Calculated properties

Within DFT-PBEsol, the (11-20) surface of Zr2BTe [P63/mmc] (7.2 Å film) is found to have a calculated VBM–CBM gap of 0.00 eV.